Task: estimate the HSE06 ΔSCF on r2SCAN+rVV10 geometries result for a C atom (in C4H12N2Si; bonded to 3 H and N; one of 3 alike) of the adsorbed product of the step O-SiH(NMe2)2* + H → O-SiH(NMe2)(NMeCH2)* + H2 (earlier: SiH(NMe2)3 binds at O-H and loses NMe2 as HNMe2) on (101) surface of α-cristobalite SiO2 with a single-silanol density of 4.9 nm⁻² (coverage 0.61 per nm²) (remark: not checked against measurements; the product may have lower forms).
Answer: core-level C 1s binding-energy shift (relative to C bonded to 3 H and N in gaseous SiH(NMe2)3) 0.16 eV